{"compound": "LaBeB3O7", "space_group": "Pc, monoclinic", "method": "r2SCAN, at 300 K with vibrations", "volume at 300 K with vibrations by r2SCAN [Å³ per atom]": 8.60}
{"compound": "SiP", "space_group": "P-3c1, trigonal", "system": "carriers: electrons", "method": "HSE06", "least vertical distance from the electrons' band to the next, near its edge, in HSE06, up to 5 eV [eV]": 0.00, "limited density-of-states mass of the electrons in HSE06 [mₑ]": 1.27}
{"compound": "Li2La2PdPt3O8", "space_group": "Pmm2, orthorhombic", "method": "r2SCAN", "shear modulus [GPa]": 57, "Young's modulus [GPa]": 153}
{"compound": "Fe3Ni3B2", "space_group": "P21, monoclinic", "system": "(10-2) facet", "method": "r2SCAN", "work function [eV]": 4.66}
{"compound": "GaGeSiP", "space_group": "Pmn21, orthorhombic", "method": "r2SCAN+rVV10", "computed band gap [eV]": 1.03}
{"compound": "defect chalcopyrite ZnGa2Se4", "method": "at 0 K, r2SCAN+rVV10", "largest clamped Pockels coefficient r [pm/V]": 3.66, "clamped n³r in the best direction [pm/V]": 65.6, "largest clamped n³r over the permittivity along the field [pm/V]": 6.74}
{"compound": "Sc4SbTeBr4", "space_group": "P2/m, monoclinic", "method": "r2SCAN", "volume [Å³/atom]": 27.8}
{"compound": "LaCuOS", "space_group": "P4/nmm", "system": "bands: hse06, direction: fastest, kelvin: 300, field: 100, length: 50, mass: 0.2", "method": "ensemble Monte Carlo (on r2SCAN's valleys corrected by HSE06, with an input set by hand)", "remark": "with an input chosen by hand", "maximum drift velocity of electrons [10⁷ cm/s]": 1.40, "field at which electrons reach 90% of their maximum velocity [kV/cm]": 89, "field at the electrons' peak velocity [kV/cm]": 120, "fall of the electrons' velocity between the field of its maximum and twice that field [%]": 40, "drift velocity of electrons at 100 kV/cm [10⁷ cm/s]": 1.34, "mean energy of electrons at 100 kV/cm [eV]": 0.096}
{"compound": "PbTeO3", "space_group": "P21/c", "experiment": "PbTeO3 (cubic): density 7.39 g/cm³ (directly measured density)", "method": "r2SCAN", "density [g/cm³]": 6.87, "energy above competing phases [meV/atom]": 36, "cohesive energy [eV/atom]": 3.90}
{"compound": "SiC", "space_group": "P63, hexagonal", "experiment": "SiC (3C, F-43m): smallest direct gap 6.0 eV (298 K)", "method": "HSE06", "computed least direct gap [eV]": 3.38}
{"compound": "Pb4Bi2Te", "space_group": "R-3m, rhombohedral", "method": "r2SCAN", "density [g/cm³]": 9.27, "energy above competing phases [meV/atom]": 31, "states at Fermi level [per eV per atom]": 0.06}
{"compound": "Heusler Fe2VSi", "method": "r2SCAN", "bulk modulus [GPa]": 209}